| Crystal | Symmetry | System | Method | Remark | Result |
|---|---|---|---|---|---|
| PbFe2ZrO6 | P4/mmm | at 6 GPa | PBEsol | - | magnetization M 0.36 μ_B/atom |
| GeSi6C | Pm | - | LDA | - | atomic volume 17.0 Å^3/atom |
| CdZnPt2F12 | P-1 | -3% biaxial strain in the (001) plane | PBE+rVV10L | doubtful | hole effective mass mh* harmonically averaged over directions 3.314 m_0 |
| TiGeSi | P2, No. 3 | at 12 GPa | r²SCAN+rVV10 | - | density of states within about 0.4 eV of the Fermi energy 0.319 states/eV per atom |
| rocksalt TiC | Fm-3m, No. 225 | - | r2SCAN | without LO-TO splitting | top zone-centre optical mode 510 cm⁻¹ |
| Ba3ZrTi2O9 | Pmm2, No. 25 | at 8 GPa | PBE | - | electron effective mass m* 0.73 m_0 |
| MoCo2 | Fd-3m | on the lattice of NbCo2 | LDA (VWN) | - | density of states within about 0.2 eV of the Fermi energy 1.773 states/eV per atom; spin polarisation in the vicinity of the Fermi level -18.55 %; largest single-site spin moment (m_max) 0.548 μ_B |
| InGa2BAs4 | P3m1 | - | PBE | - | density of states within about 0.2 eV of the Fermi energy 0.066 states/eV per atom |